Computed values

amorphous InGaZnO4 quenched at 3 K/ps, O atom (bonded to 2 Ga and 1 Zn at 1.81 to 1.94 Å), defect-free, quenched sample 2 by LAK on r2SCAN geometries (remark: such values missed their lab check; a learned potential made the glass) => C_Q (e²qQ/h) of ¹⁷O 5.44 MHz